With PBEsol, we obtain for zinc replacing aluminum (next to 5 Al and 6 Cu) in AlCu [P-1, no. 2] (1/15 substitution) a lattice constant a of 4.067 Å, a lattice constant b of 6.312 Å, a lattice constant c of 6.303 Å, a mean distance from the doped site to its 11 nearest neighbours of 2.707 Å and a change in volume per atom of -0.222 %. Calculations on a neutral vacant scandium site (site 1 of 2) in Sc4InGaN6 [C2/m, no. 12] (24-atom simulation cell) with PBE yield a mean outward shift of the defect site's first shell of neighbours of 0.150 Å and a largest shift of a host atom of 0.185 Å. Calculations on Fe2CoPd(110) [P4/mmm, no. 123] (film 7.6 angstroms in thickness) with revPBE (remark: doubtful) yield a spin polarisation near the Fermi level of -54.96 %. Calculations on Sn2SSe3 [P-3m1, no. 164] with RPBE+D3 yield a calculated band gap of 0.60 eV. With B3LYP, we obtain for a neutral vacant scandium site in ScInO3 [P63/mmc, no. 194] (30-atom simulation cell) a calculated widest gap near the Fermi level of 1.955 eV, a calculated gap between filled and empty levels of 0.000 eV, a net spin moment of the cell of 3 μB and a largest spin moment on one atom of 0.562 μB. With PBE+D3, we obtain for Cd3HgZn4Se8 [R3m] a calculated widest gap near the Fermi level of 0.508 eV and a calculated gap between filled and empty levels of 0.508 eV. Calculations on Sn2SiGeS8 [C2, no. 5] with r2SCAN+rVV10 (remark: doubtful: it includes the strain energy of another functional's geometry) yield a formation energy of -0.51 eV per atom. Calculations on Mg2Cl3Br(11-20) [P-6m2, no. 187] (film 10.8 angstroms in thickness) with revTPSS yield an electron affinity of 3.25 eV. Calculations on CsKAgInCl6 [F-43m] with PET-OMAD-S (machine-learned potential) (remark: doubtful: the cell and its end members may not have kept one structure) yield an energy of mixing from Cs2AgInCl6 and K2AgInCl6 in the Fm-3m structure of 0.998 meV/atom. Calculations on the (10-11) surface of BaCd2Sb2 [P-3m1] (11.2 Å film) with PBE yield an ionization potential of 3.78 eV. With optB88-vdW, we obtain for a thin (11-20)-oriented layer of KO3Br (t ≈ 12 Å, outermost O atoms replaced with Se) an ionization potential of 6.04 eV. Calculations on ScIn2AlN4 [Pmmm, no. 47] with PBE yield a shear modulus (Hill average) of 108.8 GPa, a Young's modulus (Hill average) of 273.2 GPa and a highest zone-centre vibration of the computed cell of 614.0 cm⁻¹.